Task: estimate the PBEsol result for TiTaWMo in Pm.
Answer: ΔHf -0.07 eV per atom